{"formula": "orthorhombic Li2Ba2AsP(101) surface", "sg": "Pmmn, No. 59", "case": "slab: large", "xc": "the study of adsorption in HSE06 (starting from r²SCAN's structures)", "ΔE_ads(CO) at the HSE06 level [eV]": -0.54}
{"formula": "monoclinic Ca4TeS3", "sg": "C2/m, No. 12", "xc": "r²SCAN+rVV10", "compression modulus [GPa]": 55}
{"formula": "monoclinic Sr8Cu4(NO4)(AsO4)7", "sg": "Pm, No. 6", "xc": "GGA-PBEsol", "magnetic moment [μB per atom]": 0.00}
{"formula": "monoclinic La24V7O45(BO3)", "sg": "Pm, No. 6", "xc": "HSE", "calculated bandgap energy [eV]": 2.59}